1. ClOF3 (chlorine trifluoride oxide) (No. 11): diffusion Monte Carlo on cohesion (with LDA's fixed nodes) cohesive energy E_coh from diffusion quantum Monte Carlo 1.58 eV atom⁻¹
2. SrYAuTe3 (Cmcm): r²SCAN+rVV10 cell volume per atom 30.1 Å³/atom
3. chromium vanadium oxide CrVO3 (No. 148): r2SCAN formation energy per atom -2.54 eV atom⁻¹
4. TaZnO3F (No. 7): HSE06 calculated bandgap 5.57 eV
5. calcium titanium oxide CaTi2O4 (No. 63), bands: r2scan, kelvin: 600: r²SCAN+DMFT on the frontier bands at 600 K, paramagnetic paramagnetic band gap from DMFT on the frontier bands 1.9 eV, long-lived local moment from DMFT on the frontier bands 1 μB
6. Zr2MnNS2 (No. 164): r²SCAN+rVV10 total magnetic moment per atom 0.79 μ_B/atom
7. USiSe (No. 139): r2SCAN cell volume per atom 21.7 Å³/atom
8. Ru4B5P (No. 187): r2SCAN D_calc 8.13 g/cm³, E_compound − E_competing phases 127 meV/atom, crystal binding energy relative to isolated atoms 6.23 eV atom⁻¹, density of states at the Fermi energy 0.48 per eV per atom
9. lead cadmium chloride Pb3CdCl8 (No. 166): vdW-DF3-opt2 formation energy per atom -1.25 eV atom⁻¹
10. thallium bismuth sulfide Tl3BiS3 (No. 160): a fit to the RPA's screening (on r²SCAN's bands) screening wave vector 1.19 Å⁻¹
11. sodium copper manganese chloride Na2Cu2Mn2Cl11 (No. 2): r²SCAN+U total magnetic moment per atom 0.41 μ_B/atom
12. rubidium gold telluride RbAuTe (No. 63): r²SCAN+rVV10 first-step gravimetric O2 capacity 3.9 %
13. WLaBaLiO6 (No. 1): DD-r²SCANH with spin-orbit coupling DD-r²SCANH Eg(min. direct) − Eg(fundamental) 0.06 eV
14. lithium nickel manganese oxide Li3Ni3MnO8 (No. 12): r2SCAN D_calc 4.72 g/cm³, E_compound − E_competing phases 47 meV/atom, crystal binding energy relative to isolated atoms 4.62 eV atom⁻¹
15. barium manganese oxide BaMn2O3 (No. 71): PBE D_calc 5.81 g/cm³, E_compound − E_competing phases 159 meV/atom, crystal binding energy relative to isolated atoms 4.95 eV atom⁻¹
16. CoNi5Pt2 (P4/mmm): r2SCAN largest site-resolved magnetic moment 2.11 μB, magnetic polarization J 0.82 T, spin polarization ratio at the Fermi energy (absolute value) 69 %, lowest energy among non-FM spin configurations, referenced to FM 37 meV per magnetic atom
17. AgSe2O5 (No. 82): PBE+D3 total magnetic moment per atom 0.00 μ_B/atom
18. CrWF6 (R-3): r²SCAN+rVV10 largest site-resolved magnetic moment 2.62 μB, magnetic polarization J 0.71 T, lowest energy among non-FM spin configurations, referenced to FM 15.4 meV per magnetic atom
19. potassium iron oxide KFe3O5 (No. 12): r²SCAN+U cell volume per atom 11.9 Å³/atom
20. Ta3As2Te2 (R-3m): r²SCAN+rVV10 formation energy per atom -0.50 eV atom⁻¹
21. FeNiB (Fmmm): r2SCAN formation energy per atom -0.21 eV atom⁻¹
22. cesium manganese titanium bromide CsMnTiBr6 (No. 156), double counting: following, kelvin: 600: PBEsol+DMFT at 600 K relative spectral weight of the magnetic ions at the poorer edge of that gap 84 %
23. Ruddlesden-Popper barium orthostannate (No. 139): r²SCAN+rVV10 D_calc 6.68 g/cm³, E_compound − E_competing phases -28 meV/atom, crystal binding energy relative to isolated atoms 5.46 eV atom⁻¹ [experiment: Ba2SnO4 (I4/mmm): density 6.4 g/cm³ (nanostructure, experimental, nanocrystalline powder, hydrostatic in toluene)]
24. KInI2 (R-3m): HSE06 calculated bandgap 3.13 eV